Calculated properties

Crystal  Case  Functional  Remark  Final-state (screening) part of the Zn 2p3/2 shift (relative to the substrate's own line) [eV]
hydroxylated (0001) slab of wurtzite ZnO (bridging OH: 5.6 nm⁻²)  surface Zn atom (bonded to 3 O, and to O of the adsorbate; 1.2 Å below the adsorbate-free surface's top heavy atom) beside reacted H2O2 (split into HO2 (on Zn) and H (on O)), θ = 0.92 nm⁻²  r²SCAN ΔSCF on r²SCAN+rVV10 geometries  the slab has an unscreened polarization field; other products may be lower  0.19